Q: What does SevenNet-0 (machine-learned potential) give for Al<sub>3</sub>InC<sub>2</sub>O<sub>2</sub> (P3m1, #156) (remark: doubtful: the cell and its end members may not have kept one structure)?
A: The mixing enthalpy with respect to P3m1 In<sub>2</sub>CO and P3m1 Al<sub>2</sub>CO is 37.21 meV per atom.